adsorbed H$_{2}$O on Ru(10$\bar{1}$5) bearing 0.6 preadsorbed 4-isopropyltoluene (p-cymene) molecules per nm², 1.69 nm² cell, cymene: p-cymene | optB88-vdW//rev-vdW-DF2 (remark: the same calculation in rev-vdW-DF2 missed its lab check on clean surfaces; the search may have missed a lower arrangement of the layer) | adsorption energy (negative if bound) -0.83 eV